At the SG4 level, a neutral zinc interstitial (Zn_i) in CdZn7SeTe7 (space group Pm) (32-atom host supercell, chemical potentials taken from the elemental phases) (remark: doubtful: it includes the strain energy of another functional's geometry) shows an E_form of 1.71 eV.